DFT results

crystal; theory; shortest C-Co distance (adsorbate C, surface Co) [Å]; shortest O-Co distance (adsorbate O, surface Co) [Å]; longest C-C bond length in the adsorbate [Å]; d_C–H of the adsorbed species [Å]; d_C–O of the adsorbed species [Å]
CCCHCO/Co(0001) adsorption system; rev-vdW-DF2; 1.85; 1.99; 1.44; 1.10; 1.29